First-principles data

PBEsol gives a (001) film of Sc3Ir2Ga4 (about 14 Å thick (on the ordered crystal's own axes), with Al for the outermost Ga) an average nearest-neighbor distance ⟨dNN⟩ of 2.613 Å, an out-of-plane distance between the outermost atoms of 12.33 Å and a substituent–host nearest-neighbor distance in the film of 2.493 Å.
PBEsol gives Sr3TaNbO8 in R3m (remark: doubtful) a mh* (harmonic average over directions) of 2.163 m0.
PBEsol gives the Ca4MgTe5 (11-20) surface in R-3m (6.6 Å slab) an electron affinity of 3.13 eV.
BEEF-vdW predicts that the InSn (110) surface in I41/amd (3.4 Å slab) has a WF of 4.19 eV.